TiVFeCo (space group F-43m, no. 216); TPSS; density of electronic states g(E) within roughly 0.2 eV on either side of the Fermi level 0.875 states/eV per atom; mean Fermi speed 2.309 10⁵ m/s; spin polarisation near the Fermi level 64.08 %; highest spin magnetic moment among all atomic sites 1.158 μ_B
Co3Si (space group Cmcm, no. 63); r2SCAN; formation energy -0.25 eV per atom
MgCuAgI4 (space group Aem2, no. 39); vdW-DF-cx; computed band gap 1.83 eV
Sb2STe2 (space group P2/m, no. 10); r²SCAN+D3(BJ); V/N 29.9 Å^3/atom
HfTaNb2O8 (space group C2/m); PET-OMat-S (machine-learned potential); V/N 12.4 Å^3/atom
HfTa2Ge2 (space group P4/mbm, no. 127), under uniaxial strain of +2% in the [110] direction; HSE06; density of electronic states g(E) within roughly 0.2 eV on either side of the Fermi level 0.194 states/eV per atom
AgH4C2N3S2 (space group P21/c, no. 14); rVV10; formation energy -0.15 eV per atom
CuCdGe2As4 (space group I-4); LDA; density of electronic states g(E) within roughly 0.2 eV on either side of the Fermi level 0.461 states/eV per atom
MgBe4SSe4 (space group R3m, no. 160); evGW@r²SCAN; computed band gap 3.61 eV
stibnite diantimony trisulfide, +0.75% shear, axes [001] and [010]; LDA; hole effective mass m_h* harmonically averaged over directions 0.990 m0
Y3PdNiCuGa3 (space group P-6, no. 174); PBEsol; lowest optical phonon frequency at Γ (imaginary shown as negative) 102.4 cm^-1
Ba2AsBr (space group R-3m, no. 166); PBEsol+D3(BJ) (remark: without LO-TO splitting); highest-frequency Γ mode without LO–TO splitting 149 cm^-1
C26H12Se8 (space group P-1); r²SCAN+D3(BJ); compression modulus 12 GPa
Hf2ZrTiO8 (space group I-42m, no. 121); AM05; computed smallest valence-to-conduction band gap at the same k-point 3.533 eV
aluminum orthoniobate (space group P21212, no. 18), (100) plane strained biaxially by -0.5%; evGW0@r²SCAN; computed smallest valence-to-conduction band gap at the same k-point 4.488 eV
V5Re6Si (space group Cmmm, no. 65); r2SCAN; ρ_calc 14.16 g/cm3; mean nearest-neighbour (NN) spacing 2.599 Å; cell parameter a 4.263 Å; b lattice parameter 12.79 Å; lattice constant c 6.025 Å; mean Re-site bond distance (CN = 8) 2.610 Å
BaZrPd2Sb2 (space group P-3m1, no. 164), (0001) plane strained biaxially by +1.5%; HSE06; computed band gap 0.00 eV
NbGeO4 (space group Cmmm); v2-sregTM; computed band gap 0.00 eV
TiHfSn2S8 (space group P2/m, no. 10), cell parameters taken from TiVSn2S8; r²SCAN+D3(BJ); mean nearest-neighbour (NN) spacing 2.473 Å; mean Hf-site bond distance (CN = 6) 2.527 Å
SrPtGa2Ge (space group I4mm, no. 107), at p = 10 GPa; r2SCAN; density of electronic states g(E) within roughly 0.2 eV on either side of the Fermi level 0.336 states/eV per atom
KV2S2O (space group P4/mmm, no. 123), (001) plane strained biaxially by +1.6%; HSE06; computed band gap 0.00 eV
TiAgGe2 (space group P4/nmm, no. 129); PET-MAD-S 1.6 (machine-learned potential); lowest optical phonon frequency at Γ (imaginary shown as negative) 19.37 cm^-1
In3GaAs4 (space group I4/mmm, no. 139), (001) plane strained biaxially by +1.6%; PBEsol; density of electronic states g(E) within roughly 0.2 eV on either side of the Fermi level 0.564 states/eV per atom; strain energy 5.803 meV per atom; average in-plane normal stress (+ tensile, − compressive) 2.590 GPa
Rh5Sn3 (space group Cmmm), -1.2% biaxial strain in the (001) plane; PBEsol; density of electronic states g(E) within roughly 0.2 eV on either side of the Fermi level 0.573 states/eV per atom; strain energy 4.413 meV per atom; average in-plane normal stress (+ tensile, − compressive) -3.622 GPa